Computed values

r2SCAN+rVV10 predicts that the etch step *NH2 + *NH → *N + NH3(g) (NH3 forming from NH2 and a neighbouring NH; once the site has reacted with 3 HBr) on bare β-Si3N4(0001) (1.50 nm² cell) (remark: the surface is metastable, as it has a lower form; charges from the smooth valence density) has a Bader charge of the reacting H atom at the transition state of 0.52 e.
LAK on r2SCAN geometries predicts that an O atom (bonded to 1 In and 3 Zn; 3.74 Å from the defect) at interstitial H (charge +1; as a hydroxyl; nearest metals Zn at 2.4 Å, Zn at 2.4 Å, Zn at 2.5 Å, In at 2.7 Å and Zn at 2.7 Å) in amorphous In-Zn oxide (In:Zn = 1:5) (remark: such values missed their lab check; a learned potential made the glass) has a quadrupole coupling C_Q of ¹⁷O of -2.19 MHz.
PBE0-D3(BJ) on r2SCAN+rVV10 geometries predicts that the reaction P=O + H2 → P(H)-OH of one molecule with one P=O bond in amorphous Si28B6P4O75 (BPSG, 3 B : 2 P : 14 Si) (at one 1.46 Å bond picked as typical, with the attacked P bonded to 4 O, and the double bond's O to 1 P) (remark: barely checked against measurements; the glass is a bond-switching model; probably about 0.2 eV too low, to judge by coupled cluster on molecules) has a transition-state energy (relative to the free gas and the empty glass) of 2.12 eV and an activation barrier (from the molecule's lowest state beside the bond) of 2.24 eV.
binary-encounter-Bethe (BEB) theory on G0W0 levels//ωB97X-D3(BJ) predicts that gaseous H2NCH2CH2NH2 (name: ethylenediamine) (remark: this method missed its lab check) has a peak total electron-impact ionization cross section of 11.4 Å².
DFT (r2SCAN) gives Cu on Ti's site in rutile TiO2 (space group P42/mnm) (charge -3, atom: O with 2 Ti at 1.87 Å and 1 Cu at 2.01 Å, 2.0 Å from the defect) a Bader charge of O (ground state) of -1.10 e and a change in the Bader charge of O (from the perfect crystal) of 0.07 e.
r2SCAN+rVV10 gives one adsorbed silver atom at a step with a triangular microfacet (B type) on the (111) surface of aluminum an energy at the step's foot relative to the terrace of -0.754 eV.
collision-limit rate theory on PBE0-D3(BJ)//ωB97X-D3(BJ) predicts that the protonolysis channel of the gas-phase HfF4 + (CH3)2NNH2 reaction leading to Hf(CH3N(CH3)NH)F3 + HF (remark: the same calculation in ωB97M-V missed its lab check on rates; no saddle was found, and the real rate may be far lower) has a log10 of an upper bound on the rate constant in cm³ molecule⁻¹ s⁻¹ (100 °C, high-pressure limit) of -17.4, a log10 of an upper bound on the rate constant in cm³ molecule⁻¹ s⁻¹ (200 °C, high-pressure limit) of -15.9, a log10 of an upper bound on the rate constant in cm³ molecule⁻¹ s⁻¹ (300 °C, high-pressure limit) of -14.9 and a log10 of an upper bound on the rate constant in cm³ molecule⁻¹ s⁻¹ (400 °C, high-pressure limit) of -14.2.
rev-vdW-DF2//r2SCAN+rVV10 predicts that the etch step (*O)3SiF + HF(g) + H2O(g) → (*O)2SiF2 + *OH + H2O(g) (HF breaking the Si-O back bond, with H2O as the proton's relay; once the site has reacted with 1 HF) on dehydroxylated α-quartz SiO2(0001) with siloxane bridges (cell area 1.44 nm²) (remark: r2SCAN+rVV10 missed its lab check on barriers; a better way to the gas may need less) has an overall barrier (largest rise from any state to a later one, desorption included) of 0.99 eV.